Ca2HfO4 in Pbam was studied in r2SCAN, where its electrons per atom (filled shells, Hf 5d) equals 1.7, its band centre from the valence band top (filled shells, Hf 5d) equals -2.73 eV, its electrons per atom (filled shells, O 2p) equals 5.2 and its band centre from the valence band top (filled shells, O 2p) equals -1.67 eV.
titanium tin carbide (Ti$_{4}$SnC$_{3}$) in P6$_{3}$/mmc was studied in r2SCAN, where its interband ε2 (3 eV) equals 17 and its interband ε2 (5 eV) equals 10.